Task: estimate the r2SCAN result for Zr2Pd2Cu2InGa [P-4m2].
Answer: avg. Bader charge (Zr) 1.60 e, avg. Bader charge (Pd) -1.15 e, avg. Bader charge (Cu) -0.49 e, avg. Bader charge (In) 0.05 e and avg. Bader charge (Ga) 0.03 e